When the F_O defect in a-Ga-Zn-O (Ga/Zn = 1/1) (O position with first-shell Ga at 1.86, 1.87 Å and Zn at 1.93 Å in the undefected host, EF at the CB minimum, (1/2)F2 and (1/2)O2 as energy references) is calculated with DD-PBE0 (remark: a learned potential made the glass; not checked against measurements; one site in one model), the formation energy (charge +1) is -0.09 eV. We ran transition-state theory on RPBE with r2SCAN+rVV10's prefactor on a single Mg adatom at an A step (with a square microfacet) of Al(111) (remark: the same calculation in r2SCAN+rVV10 missed its lab check on barriers; the prefactor is assumed, and may be tenfold off; only a scale, as the barrier is under 3 kT) and found that its rate per path of descending the step by exchange (250 °C) is 1.7e+11 s⁻¹ and its rate per path of descending the step by exchange (400 °C) is 2.8e+11 s⁻¹. When the reaction MgCl2(N2H4)* + 2 H* (on O) → Mg vacancy holding 2 H + MgCl2(N2H4)(g) at a top Mg atom (originally bonded to 5 O) on clean MgO(100) (in-plane supercell area: 1.41 nm2) is calculated with r2SCAN+rVV10 (remark: not checked against measurements; a state may be metastable), the desorption energy of the etch product is 3.20 eV. We ran hybrid DFT (HSE06) on substitutional Ni on the La site in hexagonal lanthanum oxide (P-3m1) (charge 0, spin 3/2, about C3v symmetry, nucleus: O with 1 Ni at 1.86 Å and 3 La at 2.53 to 2.59 Å, 1.86 Å from the atom with the most spin, mean of 3 alike) and found that its isotropic ¹⁷O hyperfine coupling a is -16.0 MHz, its axial ¹⁷O hyperfine coupling b (A∥ = a + 2b) is 5.89 MHz, its quadrupole coupling eQVzz/h of ¹⁷O is -3.70 MHz, its field-gradient asymmetry η is 0.52, its net spin on the atom (in its Voronoi cell) is 0.238 electrons and its net s spin on the atom (in its PAW sphere) is 0.007 electrons. When the reaction O-H* + SnBr4 → O-SnBr3* + HBr (first ligand exchange) on hydroxylated rutile SnO2(110), with 4.7 terminal OH and 4.7 bridging OH per nm² (1.29 nm² cell) is calculated with ωB97M-V//r2SCAN+rVV10 (remark: r2SCAN+rVV10 missed its lab check on barriers; a lower path may exist; sensitive to the slab's thickness), the activation barrier (from the adsorbed state) is 1.14 eV, the transition-state energy (relative to the separated reactants) is 0.48 eV, the reverse barrier (from the adsorbed products) is 0.66 eV and the overall barrier (largest rise from any state to a later one, desorption included) is 1.14 eV. When a loss peak (mostly the O-H stretch of OH bonded to Hf; the higher in wavenumber of 2 such) in the infrared difference spectrum (after less before, reacting groups only, field normal to the surface, 20 cm-1 line width) of the step Hf-O-H* + GaMe3 → Hf-O-GaMe2* + CH4 (earlier: HfCl4 binds at O-H and loses Cl as HCl, then H2O replaces the grafted group's Cl with OH, releasing HCl (three times)) on hydroxylated α-cristobalite SiO2(101) (single silanols, 4.9 OH/nm²) (slab model with a cell area of 1.6 nm²) is calculated with r2SCAN+rVV10 (remark: such values missed their lab check in r2SCAN+rVV10; the product may have lower forms), the harmonic wavenumber is 3928 cm-1. When substitutional Zn on the Ga site adjacent to an As vacancy in CuAu-type InGaAs2 (alloy with ordered site occupancies, energetically preferred defect structure taken separately for each charge) is calculated with hybrid DFT (HSE06) (remark: not checked against measurements), the relaxation volume (charge 0) is -11.1 Å³, the slope of the formation energy with tensile biaxial strain in the (001) plane (charge 0) is 79 meV/%, the slope of the formation energy with tensile strain under uniaxial stress along [100] of the tetragonal cell (charge 0, minimum over orientations) is -28 meV/% and the slope of the formation energy with tensile strain under uniaxial stress along [100] of the tetragonal cell (charge 0, maximum over orientations) is 105 meV/%. When a Ga atom (bonded to 4 O at 1.83 to 1.91 Å) in amorphous mixed oxide of indium, gallium and zinc in the atomic proportions 3:1:1 (melt-quench model no. 5, without defects) is calculated with r2SCAN with semicore states (remark: such values missed their lab check; a learned potential made the glass), the quadrupole coupling C_Q of ⁷¹Ga is -19.4 MHz.